DFT results

P2₁3 CoSi(110) on a P3̄m1 BaMg₂Bi₂(0001) substrate was studied in r2SCAN+rVV10, where its shortest distance across equals 2.53 Å and its interface dipole equals 1.54 eV.